When Nb on Sn's site in rutile SnO2 (P42/mnm) (charge +1, atom: Sn with 6 O at 2.04 to 2.12 Å, 3.2 Å from the defect) is calculated with HSE06 ΔSCF on r²SCAN geometries (remark: such values missed their lab check, which had only other elements), the core-level Sn 3d binding-energy shift (relative to the perfect crystal) is 0.52 eV.